Simulation summary

Sc2MgTi (P4/mmm), (101) facet, terminated by a half-occupied layer of Ti over Sc by DFT (r2SCAN) → outward relaxation of surface Ti atoms relative to the slab center -0.29 Å
Ag2SiO3 (P212121), (010) facet, terminated by Ag over O and AgSi by DFT (r2SCAN) → outward relaxation of surface Ag atoms relative to the slab center -0.47 Å